{"formula": "C at the Σ7 (0001) twist grain boundary in hcp Ru", "case": "0.75 solute atoms per nm²", "xc": "RPBE", "remark": "the same calculation in r2SCAN missed its lab check", "segregation energy from its most stable site in bulk Ru (negative if bound) (most stable site) [eV]": -1.21}